{"formula": "elementary step SiHN(CH3)2* → N(CH3)2* + SiH* on Ti5Si3(0001) with mixed Si/Ti termination", "xc": "RPBE//rev-vdW-DF2", "remark": "not checked against measurements; the program warned about an electronic state", "reaction energy (each species adsorbed separately) [eV]": 0.27}
{"formula": "the reaction Al(C2H5)* + H* → Al* + C2H6* on Al/Cu-terminated θ-CuAl2(101)", "xc": "rev-vdW-DF2", "remark": "this method puts whole depositions too far uphill", "reaction energy (each species adsorbed separately) [eV]": -0.12}